Calculated properties

InGa7Se8 (indium gallium selenide) (space group P3m1), shear strain of +2.4% between the [1-100] and [0001] directions by RPBE+D3 -> electron effective mass m* 0.13 mₑ
C2Li3NaO6 (space group C2/m), at a pressure of 12 GPa by TPSS -> electron effective mass m* 1.74 mₑ
SnO (tin oxide) (space group Pmn2_1), uniaxial strain ∥ [001]: +2% by rSCAN -> electron effective mass m* 0.32 mₑ
K2NiF4-type O4SnSr2 (space group I4/mmm), ε_biax = -2% in the (100) plane by PBE+D3 -> electron effective mass m* 0.37 mₑ
Bi2GeTe4, two-dimensional structure, uniaxial Δa/a_0 = +1%, with a the shortest lattice vector by PBEsol (remark: doubtful: the gap is so narrow that the bands may be inverted) -> electron effective mass m* 0.08 mₑ
10H-SZn, at a pressure of 4.5 GPa by r2SCAN+D3(BJ)-ATM -> electron effective mass m* 0.21 mₑ; vs lab value: SZn (phase not stated) at ambient pressure: electron mass 0.28 m_e (300 K)
Li3PS2Se2 (space group P2_1) by PBE -> electron effective mass m* 0.69 mₑ
CdMnSeTe (space group R3m), -1% uniaxial strain along [0001] by LDA (remark: not the ground state) -> electron effective mass m* 0.70 mₑ
YAlO3 (space group R32) by r²SCAN -> electron effective mass m* 0.56 mₑ
AlB3N3P (space group Pmm2) by GFN1-xTB (tight binding) -> electron effective mass m* 0.72 mₑ
thortveitite-type In2O7Si2, (100) plane strained biaxially by +3%, remaining dimensions unchanged by LDA -> electron effective mass m* 0.34 mₑ
SrCaZr2O6 (strontium calcium zirconium oxide) (space group P4/mmm) by SCAN -> electron effective mass m* 0.52 mₑ
InAlS3 (indium aluminum sulfide) (space group Cm) by r²SCAN (remark: doubtful) -> electron effective mass m* 0.53 mₑ
ilmenite-type MgO3Sn (space group R-3), ε_biax = -0.5% in the (0001) plane by PBEsol -> electron effective mass m* 0.29 mₑ
Ga5AlP6 (gallium aluminum phosphide) (space group Cm) by PBE -> electron effective mass m* 0.19 mₑ
HfTiO4 (space group Cm) by r²SCAN (remark: doubtful) -> electron effective mass m* 6.98 mₑ
Ca3Ti2SnO9 (space group P4/mmm) by optB88-vdW -> electron effective mass m* 0.62 mₑ
Ge3Si7 (space group Cm), +2% biaxial strain in the (100) plane by PBE -> electron effective mass m* 0.28 mₑ
GeO8Si3 (space group P2/m) by GLLB-SC -> electron effective mass m* 0.52 mₑ
K2HF (space group P4/mmm) by PBEsol (remark: doubtful) -> electron effective mass m* 0.73 mₑ
Cd3MnTe4 (cadmium manganese telluride) (space group Pmm2), ε_biax = +1.5% in the (001) plane by LDA -> electron effective mass m* 0.11 mₑ
Sb2SeTe2, two-dimensional structure, uniaxial Δa/a_0 = -1.5%, with a the shortest lattice vector by PBEsol -> electron effective mass m* 0.11 mₑ
MgZn4O5 (space group R3m) by PBEsol -> electron effective mass m* 0.17 mₑ
MgCdHf2O6 (magnesium cadmium hafnium oxide) (space group R3) by LDA -> electron effective mass m* 0.46 mₑ